DFT-r2SCAN predicts that SrMg₂Al₉ [R3̄m] has an imaginary dielectric function ε2 (interband only) at 0.5 eV of 189, an imaginary dielectric function ε2 (interband only) at 0.75 eV of 103, an imaginary dielectric function ε2 (interband only) at 1 eV of 62, an imaginary dielectric function ε2 (interband only) at 1.25 eV of 41, an imaginary dielectric function ε2 (interband only) at 1.5 eV of 34 and an imaginary dielectric function ε2 (interband only) at 2 eV of 26.